amorphous SiO2 with 4.1 OH groups/nm², surface O atom (bonded to Si, and to Si of the adsorbate; accepting an H bond from O; 0.4 Å below the adsorbate-free surface's top heavy atom) beside the adsorbed product of the step O-SiPh(OMe)2* + H2O → O-SiPh(OH)(OMe)* + MeOH (earlier: SiPh(OMe)3 binds at O-H and loses OMe as MeOH), adsorbed at a surface density of 0.69 × 10¹⁴ per cm²; r²SCAN on r²SCAN+rVV10 geometries (remark: one small patch, and a learned potential made the glass; the surface is metastable, as it has a lower form; the product may have lower forms); Bader charge on O in the ground state -1.62 e; O Bader charge (core-hole state, incl. hole charge) -0.92 e
hydroxylated α-Al2O3(0001) slab carrying 15.3 bridging OH groups per square nanometer of surface, O atom (bonded to C and Hf; accepting an H bond from O; one of 3 alike) of intact adsorbed Hf(OMe)4, adsorbed at a surface density of 0.73 × 10¹⁴ per cm²; r²SCAN on r²SCAN+rVV10 geometries; Bader charge on O in the ground state -1.23 e; O Bader charge (core-hole state, incl. hole charge) -0.71 e; ΔN_Bader of the adsorbate (core-hole state minus ground state, overestimates charge transfer) 0.14; highest minus lowest initial-state O 1s core-level shift (CLS) among like atoms 0.17 eV
amorphous HfO2 with 6.7 OH groups/nm², surface O atom (bonded to 3 Hf, and to Hf of the adsorbate; 3.6 Å below the adsorbate-free surface's top heavy atom; one of 2 alike) beside intact adsorbed Hf(OMe)4, adsorbed at a surface density of 0.84 × 10¹⁴ per cm²; r²SCAN on r²SCAN+rVV10 geometries (remark: one small patch, and a learned potential made the glass); Bader charge on O in the ground state -1.34 e; O Bader charge (core-hole state, incl. hole charge) -0.81 e; highest minus lowest initial-state O 1s core-level shift (CLS) among like atoms 0.14 eV